r2SCAN meta-GGA run on Zr2CuSb3 in P21/m finished: formation energy from the elements = -0.53 eV atom⁻¹
HSE06 hybrid DFT run on tin(IV) pyrophosphate in P2₁/c, monoclinic finished: formation energy from the elements = -2.15 eV atom⁻¹
HSE06 hybrid DFT run on OsIrGeP₃ in Pm, monoclinic finished: formation energy from the elements = -0.61 eV atom⁻¹
r2SCAN meta-GGA run on AgZnGeTe₃ in P2₁/c, monoclinic finished: formation energy from the elements = -0.22 eV atom⁻¹
HSE06 hybrid DFT run on K₈Bi₃Ta₅O₂₄ in R3m, rhombohedral finished: formation energy from the elements = -2.09 eV atom⁻¹
r2SCAN meta-GGA run on Ni₃Ge₂ in Cmcm, orthorhombic finished: formation energy from the elements = -0.25 eV atom⁻¹
r2SCAN+U run on cesium aluminate in Cmce, orthorhombic finished: formation energy from the elements = -2.81 eV atom⁻¹
r2SCAN meta-GGA run on ordered Mg₀.₈Cd₀.₂S in Cmc2₁, orthorhombic finished: formation energy from the elements = -1.49 eV atom⁻¹
HSE06 hybrid DFT run on Nd₄Ga₂O₉ in P2₁/c, monoclinic finished: formation energy from the elements = -3.02 eV atom⁻¹
r2SCAN meta-GGA run on Tl2ZrTa2WO11 in C2/c finished: formation energy from the elements = -2.65 eV atom⁻¹
r2SCAN meta-GGA run on Cs₄Mg₃Br₄Cl₆ in Cmce, orthorhombic finished: formation energy from the elements = -2.13 eV atom⁻¹
r2SCAN+rVV10 run on mitrofanovite Pt₃Te₄ finished: formation energy from the elements = -0.41 eV atom⁻¹
r2SCAN meta-GGA run on L12 MgAl₃ finished: formation energy from the elements = 0.01 eV atom⁻¹
r2SCAN meta-GGA run on Lu₂Cu₂O₅ in Pna2₁, orthorhombic finished: formation energy from the elements = -2.45 eV atom⁻¹
r2SCAN meta-GGA run on YMg₂Zr₅CN₇ in I4mm, tetragonal finished: formation energy from the elements = -1.66 eV atom⁻¹
r2SCAN meta-GGA run on PrRe₄Si₂ in Cmmm, orthorhombic finished: formation energy from the elements = -0.46 eV atom⁻¹